DFT results

ωB97M-V//ωB97X-D3(BJ) gives the gas-phase dissociation InH3(SMe2)⁻ (in loosely held pieces) → InH2(SMe2)⁻ + H (remark: not checked against measurements) an E_diss at 0 K of 2.33 eV.
ωB97M-V//ωB97X-D3(BJ) predicts that the Co(CO)⁺ + F dissociation pathway of isolated CoF(CO)⁺ (remark: not checked against measurements; unsure, as CCSD(T) disagrees) has an E_diss at 0 K of 3.46 eV.
ωB97M-V//ωB97X-D3(BJ) gives the gas-phase dissociation 4-CF3C6H4NH2⁺ → C7H5F3N (SMILES [NH]c1ccc(C(F)(F)F)cc1) + H⁺ (parent molecule: 4-(trifluoromethyl)aniline) (remark: not checked against measurements) an E_diss at 0 K of 9.41 eV.
ωB97M-V//ωB97X-D3(BJ) predicts that the gas-phase dissociation GaMe2I⁻ → GaMe2⁻ + I (remark: not checked against measurements) has an E_diss at 0 K of 3.02 eV.